DFT results

Crystal, System, Method, Remark, HOMO level of the slab's upper half relative to vacuum [eV], E_CBM − E_vac for the slab's top half [eV]
rearranged hydroxyl-terminated (OH) hexagonal La₂O₃(0001) slab in which Br atoms replace 5.0 OH groups per nm², 1.20 nm² surface cell, HSE06//r2SCAN+rVV10, "a rebuilt layer, which a real surface needn't reach", -7.58, -2.51
"Si(111):H, one H on each top Si atom, after substituting Br for 5.2 H per nm²", 1.15 nm² surface cell, r2SCAN+rVV10, this method missed its lab check on level shifts, -5.61, -4.35
rearranged bare monoclinic ZrO₂(001) after adsorption of 5.6 HBr/nm², 1.07 nm² surface cell, r2SCAN+rVV10, "a rebuilt layer, which a real surface needn't reach", -7.20, -3.87
"initially bare GaN(10-10), after adsorbing 12.2 H per nm²", 0.99 nm² cell, HSE06//r2SCAN+rVV10, -, -6.67, -1.92
"hydroxylated tetragonal SrTiO₃(001) surface with SrO termination in reconstructed form, carrying OH that bridge two Sr and lattice OH, after 0.8 HF per nm² have adsorbed", 1.21 nm² surface cell, r2SCAN+rVV10, "a rebuilt layer, which a real surface needn't reach", -5.02, -2.40
"Ge(110), with one H on each top Ge atom, after replacing 4.4 H per nm² by Cl", 1.36 nm² cell, HSE06//r2SCAN+rVV10, r2SCAN+rVV10 missed its lab check on level shifts, -5.78, -4.33
"β-Si3N4(0001) with 6.0 OH and 6.0 NH per nm², after adsorbing 5.3 HF per nm²", 1.50 nm² cell, r2SCAN+rVV10, "a rebuilt layer, which a real surface needn't reach; the starting surface has a lower form", -5.67, -1.01
"initially bare InP(110), after adsorbing 1.4 I per nm²", 1.47 nm² cell, HSE06//r2SCAN+rVV10, r2SCAN+rVV10 missed its lab check on level shifts, -5.95, -4.11
"4H polytype SiC(11-20), adsorbed Cl coverage 3.7 nm⁻² on the initially clean surface", 1.07 nm² surface cell, r2SCAN+rVV10, this method missed its lab check on level shifts, -6.18, -5.24
"α-quartz SiO2(10-10) with 7.6 vicinal silanols per nm², after replacing 7.6 OH per nm² by Cl", 1.31 nm² surface cell, r2SCAN+rVV10, -, -8.25, -1.43